Pb2OF2 (P42/nmc) by DD-r2SCANH with spin-orbit coupling → lowest direct band-to-band transition energy minus band gap in DD-r2SCANH 0.29 eV
Cs2SrO2 (Ibam) by DD-r2SCANH with spin-orbit coupling → lowest direct band-to-band transition energy minus band gap in DD-r2SCANH 0.00 eV
rhombohedral K<sub>2</sub>BrCl<sub>5</sub> (R-3m, rhombohedral) by DD-r2SCANH with spin-orbit coupling → lowest direct band-to-band transition energy minus band gap in DD-r2SCANH 0.27 eV
rhombohedral Pb<sub>2</sub>BrCl<sub>3</sub> (R3m, rhombohedral) by DD-r2SCANH with spin-orbit coupling → lowest direct band-to-band transition energy minus band gap in DD-r2SCANH 0.06 eV
orthorhombic LiSrN (Pnma, orthorhombic) by DD-r2SCANH with spin-orbit coupling → lowest direct band-to-band transition energy minus band gap in DD-r2SCANH 0.03 eV
Na5Sr4Nb7O24 (R3) by DD-r2SCANH with spin-orbit coupling → lowest direct band-to-band transition energy minus band gap in DD-r2SCANH 0.04 eV
double perovskite barium indium tantalate by DD-r2SCANH with spin-orbit coupling → lowest direct band-to-band transition energy minus band gap in DD-r2SCANH 0.00 eV
tetragonal tellurium tetrachloride (P4<sub>1</sub>2<sub>1</sub>2, tetragonal) by DD-r2SCANH with spin-orbit coupling → lowest direct band-to-band transition energy minus band gap in DD-r2SCANH 0.05 eV
bromargyrite (silver bromide) by DD-r2SCANH with spin-orbit coupling → lowest direct band-to-band transition energy minus band gap in DD-r2SCANH 1.81 eV
monoclinic molybdenum difluoride dioxide (Cc, monoclinic) by DD-r2SCANH with spin-orbit coupling → lowest direct band-to-band transition energy minus band gap in DD-r2SCANH 0.00 eV
NaLaS2 (I41/amd) by DD-r2SCANH with spin-orbit coupling → lowest direct band-to-band transition energy minus band gap in DD-r2SCANH 0.00 eV
NaCaAs (P-62m) by DD-r2SCANH with spin-orbit coupling → lowest direct band-to-band transition energy minus band gap in DD-r2SCANH 0.00 eV
rhombohedral InSiTe<sub>3</sub> (R-3, rhombohedral) by DD-r2SCANH with spin-orbit coupling → lowest direct band-to-band transition energy minus band gap in DD-r2SCANH 0.03 eV
corundum-type indium oxide (R-3c, rhombohedral) by DD-r2SCANH with spin-orbit coupling → lowest direct band-to-band transition energy minus band gap in DD-r2SCANH 0.00 eV
SrCd2P2 (P-3m1) by DD-r2SCANH with spin-orbit coupling → lowest direct band-to-band transition energy minus band gap in DD-r2SCANH 0.00 eV
cubic Li<sub>2</sub>BaSrF<sub>6</sub> (Fm-3m, cubic) by DD-r2SCANH with spin-orbit coupling → lowest direct band-to-band transition energy minus band gap in DD-r2SCANH 0.00 eV
monoclinic Ba<sub>3</sub>In<sub>2</sub>I<sub>8</sub> (C2, monoclinic) by DD-r2SCANH with spin-orbit coupling → lowest direct band-to-band transition energy minus band gap in DD-r2SCANH 0.10 eV
rhombohedral RbNaNb<sub>2</sub>O<sub>6</sub> (R3m, rhombohedral) by DD-r2SCANH with spin-orbit coupling → lowest direct band-to-band transition energy minus band gap in DD-r2SCANH 0.00 eV
tetragonal lithium tetrachlorozincate (I-42m, tetragonal) by DD-r2SCANH with spin-orbit coupling → lowest direct band-to-band transition energy minus band gap in DD-r2SCANH 0.00 eV
Cd2P3Cl (C2/c) by DD-r2SCANH with spin-orbit coupling → lowest direct band-to-band transition energy minus band gap in DD-r2SCANH 0.42 eV
CsBiO2 (Pma2) by DD-r2SCANH with spin-orbit coupling → lowest direct band-to-band transition energy minus band gap in DD-r2SCANH 0.00 eV
monoclinic KBi<sub>2</sub>CuS<sub>4</sub> (C2/m, monoclinic) by DD-r2SCANH with spin-orbit coupling → lowest direct band-to-band transition energy minus band gap in DD-r2SCANH 0.22 eV
KNaAs2H4 (C2/c) by DD-r2SCANH with spin-orbit coupling → lowest direct band-to-band transition energy minus band gap in DD-r2SCANH 0.02 eV
rhombohedral RhBO<sub>3</sub> (R-3c, rhombohedral) by DD-r2SCANH with spin-orbit coupling → lowest direct band-to-band transition energy minus band gap in DD-r2SCANH 0.03 eV
tetragonal Tl<sub>2</sub>MgCl<sub>2</sub>F<sub>2</sub> (I4/mmm, tetragonal) by DD-r2SCANH with spin-orbit coupling → lowest direct band-to-band transition energy minus band gap in DD-r2SCANH 0.02 eV
monoclinic ZnGa<sub>2</sub>TiN<sub>4</sub> (P2<sub>1</sub>, monoclinic) by DD-r2SCANH with spin-orbit coupling → lowest direct band-to-band transition energy minus band gap in DD-r2SCANH 0.04 eV
orthorhombic RbLiCu<sub>2</sub>Br<sub>4</sub> (I222, orthorhombic) by DD-r2SCANH with spin-orbit coupling → lowest direct band-to-band transition energy minus band gap in DD-r2SCANH 0.98 eV
triclinic Sb<sub>3</sub>AsO<sub>2</sub>S<sub>4</sub> (P1, triclinic) by DD-r2SCANH with spin-orbit coupling → lowest direct band-to-band transition energy minus band gap in DD-r2SCANH 0.18 eV
orthorhombic P<sub>4</sub>S (Amm2, orthorhombic) by DD-r2SCANH → lowest direct band-to-band transition energy minus band gap in DD-r2SCANH 0.05 eV
hexagonal CsLaO<sub>2</sub> (P6<sub>3</sub>/mmc, hexagonal) by DD-r2SCANH with spin-orbit coupling → lowest direct band-to-band transition energy minus band gap in DD-r2SCANH 0.00 eV
cubic Ag<sub>3</sub>CuBr<sub>4</sub> (P-43m, cubic) by DD-r2SCANH with spin-orbit coupling → lowest direct band-to-band transition energy minus band gap in DD-r2SCANH 0.00 eV
K2SiSb2 (Ibam) by DD-r2SCANH with spin-orbit coupling → lowest direct band-to-band transition energy minus band gap in DD-r2SCANH 0.00 eV